Computed values

TM gives Ba2Pt2Ga2SnPbGe2 (C2, monoclinic) (remark: doubtful: it includes the strain energy of another functional's geometry) a formation energy of -0.64 eV/atom.

rVV10 predicts that the (110) surface of Al2CO (I-42d) (4.7 Å film) has an ionization potential (IP) of 4.94 eV.

PET-OMAD-S (machine-learned potential) predicts that a neutral Sc interstitial in Sc5As4Se (I4/m) (30-atom cell, from the pure elements) has a ΔEf of 4.07 eV.

GGA-PBEsol gives a neutral N vacancy (site 3 of 6) in ZrTi4NbN6 (P3m1, trigonal) (supercell of 48 atoms) (remark: doubtful: the cells may differ in a second way, such as a distortion that only some of them made, so their differences needn't come from the stated change) an average DOS within approximately ±0.4 eV of the Fermi level of 0.401 states/eV per atom.

HISS gives BaAg4As2 (P42/mnm, tetragonal) a theoretical band gap of 0.00 eV.

HSE predicts that SrMg5O6 (C2/m, monoclinic) has a formation energy of -2.68 eV/atom.

GGA-PBEsol gives a two-dimensional crystal of AgSbGa2S5 a length of lattice vector a of 3.779 Å and a separation of the outermost nuclei along the surface normal of 12.55 Å.

MS0 gives a neutral Mg interstitial in Mg4As3 (I-43d, cubic) (56-site supercell, μ_Mg at the Mg-rich limit) (remark: doubtful: it includes the strain energy of another functional's geometry) a ΔEf of -0.18 eV.